[r2SCAN] Hf2Rh6B (Fm-3m): modulus of rigidity = 117 GPa, tensile modulus = 303 GPa, Poisson coefficient = 0.29, theoretical density = 12.8 g cm⁻³, bulk modulus −V(∂P/∂V) = 246 GPa, universal anisotropy index A^U = 0.08